## Hf2Zr2CN3 in R-3m, #166
r²SCAN results
density of states N(E) averaged over approximately EF ± 0.2 eV: 0.284 states/eV per atom

## InGa4P3As2 in R3m, #160
LDA results
average electron effective mass: 0.07 mₑ

## ordered Sc0.8In0.2N in R-3m, #166
r²SCAN results
E_f: -1.75 eV per atom

## VTi2ZrN4 in P2/m, #10
PBEsol results
cell parameter a: 5.210 Å
lattice constant b: 3.029 Å
cell parameter along the c axis: 5.264 Å
volumetric mass density: 6.234 g cm⁻³
average nearest-neighbour interatomic distance: 2.110 Å
conventional unit cell angle β: 109.6 degrees

## ordered CoGe0.25Si0.75 in R3, #146, shear strain of +3.6% between the [0001] and [11-20] directions
GFN1-xTB (tight binding) results
elastic strain energy: 3.842 meV atom⁻¹
σ_shear: 2.890 GPa

## cubic LaAlO3, uniaxial strain ∥ [110]: -2%
GW (G0W0 from PBE) results
computed band gap Eg: 4.57 eV
measured: unstrained LaAlO3 (perovskite, R-3c): band gap = 5.6 eV

## Co2NiAl6 in P-3m1, #164
MS2 results
remark: doubtful: it includes the strain energy of another functional's geometry
E_f: -0.25 eV per atom

## Hf2SnGeO8 in Immm, at 10 GPa
PBEsol results
remark: without LO-TO splitting
top zone-centre optical mode: 831 1/cm

## delta′-Ti2N in I41/amd, at 5 GPa
PBEsol results
cell parameter a: 4.080 Å
cell parameter along the c axis: 8.676 Å
volumetric mass density: 5.048 g cm⁻³
average nearest-neighbour interatomic distance: 2.020 Å
smallest first-neighbour distance of titanium: 2.020 Å
maximum distance from Ti to its first-shell neighbors: 2.045 Å
measured: Ti2N (P42/mnm) at ambient pressure: density = 4.91 g/cm³ (X-ray density); Ti2N (delta', ThSi2 type, I41/amd) at ambient pressure: a = 4.198, c = 8.591 Å (298 K, composition about 38 at.% N)

## ZnIn2O4 in Pnma, #62, uniaxial strain ∥ [100]: +2.4%, transverse dimensions constant
MACE-MPA-0 (machine-learned potential) results
elastic strain energy: 5.366 meV atom⁻¹
uniaxial stress σ (positive in tension): 5.252 GPa

## LiMnF3 in Pccn, #56
MACE-MPA-0 (machine-learned potential) results
cell volume per atom: 12.4 Å^3/atom

## LiCu3In2 in P63/mmc
PBE results
density of states N(E) averaged over approximately EF ± 0.4 eV: 0.371 states/eV per atom
energy per atom referenced to the P-3m1 atomic arrangement: -7.530 meV atom⁻¹

## CaLa2HfO6 in P21/c, #14
MACE-MPA-0 (machine-learned potential) results
remark: without LO-TO splitting
top zone-centre optical mode: 640 1/cm

## calcite-type GaBO3 in R-3c, -0.5% uniaxial strain along [1-100]
HSE06@PBE results
computed band gap Eg: 6.07 eV

## CoPdGeSi in Pm
WC results
density of states N(E) averaged over approximately EF ± 0.2 eV: 0.378 states/eV per atom

## MnPtTe2 in P-3m1
PBE results
density of states N(E) averaged over approximately EF ± 0.2 eV: 0.589 states/eV per atom
Fermi-surface average of vF: 5.584 10⁵ m/s
spin polarization near the Fermi level: -9.02 %
max. atomic spin moment ms: 3.690 μB